compound & symmetry & system & functional & remark & result \\
\hline
Mo2WMn6Pt3 & C2/m & - & DFT (PBEsol) & - & average bond length from Mo to its 12 closest atoms 2.632 angstrom; average bond length from W to its 12 closest atoms 2.635 angstrom \\
HfZrVN3 & P-6m2 & - & optB86b-vdW & - & mean density of states in a window of roughly ±0.4 eV centred on E$_{F}$ 0.549 states/eV per atom \\
tetragonal MoCs$_{2}$Cl$_{4}$Br$_{2}$ & I4/mmm & - & HISS & - & V/N 33.6 Å³/atom \\
tetragonal Nb$_{2}$Ge$_{3}$ & I4/mmm & - & r2SCAN+SOC & - & heat of formation -0.17 eV atom⁻¹ \\
rhombohedral AlIn$_{6}$P$_{4}$As$_{3}$ & R3m & - & r2SCAN+rVV10 & - & direction-averaged hole mass m$_{h}$ (harmonic mean) 0.166 m_0 \\
tetragonal Pd$_{2}$PtSc & P4/mmm & - & DFT (LDA) & - & calculated bandgap energy 0.00 eV \\
trigonal KScTe$_{2}$ & P$\bar{3}$m1 & - & vdW-DF2 & - & incompressibility 28 GPa \\
tetragonal Pb$_{2}$CsF$_{5}$ & I4/mmm & +0.8% [100] uniaxial strain & PET-MAD-S 1.6+D3(BJ) (machine-learned potential) & - & V/N 19.1 Å³/atom \\
trigonal CrMgTeO$_{6}$ & P312 & - & mBEEF & - & mean density of states in a window of roughly ±0.2 eV centred on E$_{F}$ 0.419 states/eV per atom; spin polarization near E$_{F}$ 100 %; largest single-site spin moment (m$_{max}$) 2.269 μ_B \\
cubic CuHg$_{3}$ & Pm$\bar{3}$m & - & DFT (PBEsol) & - & V/N 19.0 Å³/atom \\
hexagonal InRh$_{3}$ & P6$_{3}$/mmc & - & DFT (LDA) & - & heat of formation -0.14 eV atom⁻¹ \\
TiIrGe & P63/mmc & - & PET-OMAD-S (machine-learned potential) & without LO-TO splitting & ω$_{max}$(Γ) 294 cm-1 \\
tetragonal RhCaGeSi$_{2}$ & I4mm & same cell size and shape as SrRhGeSi$_{2}$ & DFT (PBEsol) & - & phonon-limited basal-plane resistivity at 300 K 39.51 μΩ·cm; phonon resistivity ρ$_{ph}$ parallel to c at T = 300 K 32.74 μΩ·cm; electron-phonon interaction constant lambda 0.598; electron mean free path at 300 K 5.161 nm \\
rhombohedral Y$_{2}$MgGeO$_{6}$ & R$\bar{3}$ & - & DFT (r2SCAN) & without LO-TO splitting & ω$_{max}$(Γ) 735 cm-1 \\
tetragonal RuVW$_{4}$ & P4/mmm & - & SevenNet-0 (machine-learned potential) & - & incompressibility 306 GPa \\
WSTe & P-3m1 & +2.4% biaxial strain in the (0001) plane & PBEsol on HSE06 bands + spin-orbit coupling & - & directionally averaged electron mobility at 300 K 130.0 cm²/(V s); directionally averaged electron mobility in the plane of the applied strain at T = 300 K 193.8 cm²/(V s); electron mobility μ$_{e}$ normal to the strain plane at 300 K 2.550 cm²/(V s); μ$_{p}$ at 300 K (isotropic average) 212.1 cm²/(V s); 300 K average hole mobility in the plane of the applied strain 316.9 cm²/(V s); hole mobility μ$_{h}$ normal to the plane of strain at 300 K 2.560 cm²/(V s) \\
BaSr2Tl4O9 & R32 & - & DFT (r2SCAN) & - & heat of formation -1.58 eV atom⁻¹ \\
rhombohedral ordered TiPtGe$_{0.5}$Si$_{0.5}$ & R3m & under biaxial strain of -3% in the (0001) plane, other dimensions fixed & DFT (r2SCAN) & - & E(ε) − E(0) 42.58 meV per atom; mean biaxial stress (tension positive) -14.17 GPa \\
trigonal Pd$_{2}$Pt & P$\bar{3}$m1 & - & DFT (r2SCAN) & - & V/N 15.0 Å³/atom \\
rhombohedral Co$_{2}$RhLa & R$\bar{3}$m & - & PBEsol+SOC & - & mean density of states in a window of roughly ±0.2 eV centred on E$_{F}$ 1.421 states/eV per atom; largest single-site spin moment (m$_{max}$) 1.092 μ_B; largest orbital moment magnitude on any atom 0.051 μ_B \\
CdZn2In2O6 & R3m & +1.5% biaxial strain in the (11-20) plane & DFT (r2SCAN) & - & E(ε) − E(0) 3.356 meV per atom; mean biaxial stress (tension positive) 2.685 GPa \\
tetragonal Cs₂K₂OIBr & I4mm, #107 & - & DFT (r2SCAN) & - & static dielectric constant κ 6.7 \\
hexagonal ordered Zn$_{0.5}$Cd$_{0.5}$O & P$\bar{6}$m2 & - & OFR2 & - & V/N 13.6 Å³/atom \\
rhombohedral HfBi$_{2}$MgO$_{6}$ & R3 & under +4.5% shear between [11$\bar{2}$0] and [0001] & SevenNet-0 (machine-learned potential) & without LO-TO splitting & ω$_{max}$(Γ) 661 cm-1 \\
trigonal AlMo$_{2}$TiN$_{4}$ & P3m1 & - & hybrid DFT (HSE06) & - & calculated bandgap energy 0.00 eV \\
orthorhombic Au$_{3}$W & Pmmm & - & DFT (PBEsol) & - & mean density of states in a window of roughly ±0.2 eV centred on E$_{F}$ 0.573 states/eV per atom; avg. Fermi velocity v$_{F}$ 4.665 10⁵ m/s; orientationally averaged unscreened plasma frequency 5.186 eV; ρ × λ (directional average) 11.05 10⁻¹⁶ Ω m² \\
Sc2TiAl & Fm-3m & - & DFT (LDA) & - & V/N 18.9 Å³/atom \\
orthorhombic AuAlSr$_{2}$ & Amm2 & - & hybrid DFT (HSE06) & doubtful: it includes the strain energy of another functional's geometry & heat of formation -0.45 eV atom⁻¹ \\
orthorhombic Ga$_{4}$PBiSb$_{2}$ & Pmm2 & - & DFT (LDA) & - & incompressibility 59 GPa \\
rhombohedral Be$_{4}$HgSe$_{2}$Te$_{3}$ & R3m & - & SevenNet-0 (machine-learned potential) & - & VRH shear modulus G 12.32 GPa; isotropic Young's modulus in the Voigt–Reuss–Hill (VRH) scheme 34.50 GPa; elastic stiffness c11 74.03 GPa; elastic stiffness c12 41.86 GPa; elastic stiffness c13 49.33 GPa; elastic stiffness c33 94.05 GPa \\
monoclinic AlPtF$_{6}$ & C2/m & - & vdW-DF3-opt1 & doubtful: the average over energy may be far from the value at the Fermi level itself, and can even change the other way & mean density of states in a window of roughly ±0.2 eV centred on E$_{F}$ 0.681 states/eV per atom \\
orthorhombic LiFrS & Cmcm & - & DFT (r2SCAN) & - & min. optical phonon freq. at Γ (imag. as negative) -42.78 cm-1; average high-frequency dielectric constant 3.184; polarization-averaged long-wavelength refractive index 1.784 \\